First-principles data

- NO2F [Cmc21], (101) surface: r2SCAN+rVV10 γ_surf 0.18 J m⁻²
- BaAl2Ge2 [I4/mmm], (103) surface: DFT (PBEsol) γ_surf 0.62 J m⁻²
- GeSi2O6 [P2_12_12_1], (010) surface: DFT (r2SCAN) γ_surf 0.86 J m⁻²
- HfWRe2N6 [Cmcm], (314) surface: DFT (r2SCAN) γ_surf 2.38 J m⁻²
- TlP [P2_12_12_1], (001) surface: DFT (r2SCAN) γ_surf 0.11 J m⁻²
- LaGa6 [P4/mmm], (201) surface: DFT (r2SCAN) γ_surf 0.71 J m⁻²
- β-SO3 [P2_1/c], (10-2) surface: r2SCAN+rVV10 γ_surf 0.12 J m⁻²
- YSc2O4 [Cmcm], (130) surface: DFT (r2SCAN) γ_surf 1.18 J m⁻²
- PaTa2B3O12 [C2/c], (011) surface: DFT (r2SCAN) γ_surf 0.32 J m⁻²
- LaZn10Al [I41/amd], (321) surface: DFT (r2SCAN) γ_surf 1.11 J m⁻²
- NaIn2S3 [Immm], (101) surface: r2SCAN+rVV10 γ_surf 0.42 J m⁻²
- ScCd2 [P6_222], (11-20) surface: DFT (r2SCAN) γ_surf 0.88 J m⁻²